Cl$_6$Cs$_3$Rh (#148) / GW (G₀W₀@HSE06) / calculated energy band gap: 5.03 eV